DFT results

Within PBEsol on HSE06 geometries, C on O's site in HfO2 (Pca21) (charge +3, spin 1/2, on the O site with 4 Hf at a mean 2.18 Å, about C1 symmetry, nucleus: Hf with 6 O at 2.05 to 2.18 Å and 1 C at 2.35 Å, 2.35 Å from the atom with the most spin) (remark: the electron may be partly the host's own) is found to have a Voronoi atomic spin population ρ of 0.062 electrons.